{"formula": "Zr3NbN4", "sg": "Cmmm, No. 65", "case": "+3.38% shear strain between [001] and [010]", "xc": "PET-MAD-S 1.6 (machine-learned potential)", "lowest optical phonon at the zone centre (negative if imaginary) [cm⁻¹]": -68.22}
{"formula": "alpha-MoTe2", "case": "+2% uniaxial strain along [11-20]", "xc": "r2SCAN+rVV10", "lowest optical phonon at the zone centre (negative if imaginary) [cm⁻¹]": 22.95}
{"formula": "zinc-blende GaAs", "case": "-1.5% biaxial strain in the (110) plane", "xc": "LDA", "lowest optical phonon at the zone centre (negative if imaginary) [cm⁻¹]": 276.2}
{"formula": "Na4HgP2", "sg": "R-3m", "xc": "r2SCAN", "lowest optical phonon at the zone centre (negative if imaginary) [cm⁻¹]": 54.66, "mean electronic relative permittivity": 5.291, "long-wavelength refractive index (mean over directions)": 2.300}